Simulation summary

- D03 WTa$_{3}$ (Fm$\bar{3}$m), isolated Ge impurity: r2SCAN heat of solution of Ge -0.42 eV, heat of solution of Ge at saturation 0.86 eV, change of volume by one atom of Ge -2.8 Å³
- TaTi$_{2}$C$_{2}$ (C2/c), isolated Ge impurity: r2SCAN heat of solution of Ge 1.93 eV, heat of solution of Ge at saturation 3.72 eV, change of volume by one atom of Ge 12.5 Å³
- GaCo$_{4}$Fe (C2/m), isolated Ge impurity: r2SCAN heat of solution of Ge -0.15 eV, heat of solution of Ge at saturation 0.28 eV, change of volume by one atom of Ge 0.1 Å³
- Zr$_{6}$CN (P$\bar{3}$1c), isolated Ge impurity: r2SCAN heat of solution of Ge -0.57 eV, heat of solution of Ge at saturation 1.85 eV, change of volume by one atom of Ge 15.5 Å³
- ordered W$_{0.875}$Mo$_{0.125}$ (Im$\bar{3}$m), isolated Ge impurity: PBEsol heat of solution of Ge 0.68 eV, heat of solution of Ge at saturation 1.42 eV, change of volume by one atom of Ge -1.3 Å³
- Co8Ir (I4/mmm), dilute Ge solute: r2SCAN heat of solution of Ge -0.01 eV, heat of solution of Ge at saturation 0.66 eV, change of volume by one atom of Ge -2.5 Å³
- Ir$_{3}$Si$_{2}$ (P$\bar{3}$m1), isolated Ge impurity: r2SCAN heat of solution of Ge -0.36 eV, heat of solution of Ge at saturation 0.31 eV, change of volume by one atom of Ge 2.9 Å³
- Mo$_{2}$Nb$_{2}$C$_{3}$ (C2/m), isolated Ge impurity: r2SCAN heat of solution of Ge 3.09 eV, heat of solution of Ge at saturation 3.47 eV, change of volume by one atom of Ge 7.0 Å³
- hexagonal tricobalt nitride, isolated Ge impurity: r2SCAN heat of solution of Ge 1.52 eV, heat of solution of Ge at saturation 1.90 eV, change of volume by one atom of Ge 3.1 Å³
- B1 zirconium(III) nitride, isolated Ge impurity: r2SCAN heat of solution of Ge 2.52 eV, heat of solution of Ge at saturation 2.96 eV, change of volume by one atom of Ge 15.7 Å³
- Hf$_{5}$MgN$_{6}$ (C2/m), isolated Ge impurity: r2SCAN heat of solution of Ge 3.43 eV, heat of solution of Ge at saturation 3.59 eV, change of volume by one atom of Ge 15.9 Å³
- WMo (Fd-3m), dilute Ge solute: r2SCAN heat of solution of Ge 0.57 eV, heat of solution of Ge at saturation 1.18 eV, change of volume by one atom of Ge -1.7 Å³
- CoV$_{5}$ (Cmmm), isolated Ge impurity: r2SCAN heat of solution of Ge -1.12 eV, heat of solution of Ge at saturation 0.52 eV, change of volume by one atom of Ge 5.0 Å³
- B19 IrMo, isolated Ge impurity: r2SCAN heat of solution of Ge -0.14 eV, heat of solution of Ge at saturation 0.21 eV, change of volume by one atom of Ge 0.5 Å³
- α-Zr$_{5}$Si$_{4}$, isolated Ge impurity: r2SCAN heat of solution of Ge -1.19 eV, heat of solution of Ge at saturation -0.02 eV, change of volume by one atom of Ge 1.6 Å³
- Ni$_{7}$CoSi$_{8}$ (P$\bar{1}$), isolated Ge impurity: r2SCAN heat of solution of Ge 0.21 eV, heat of solution of Ge at saturation 0.21 eV, change of volume by one atom of Ge 2.6 Å³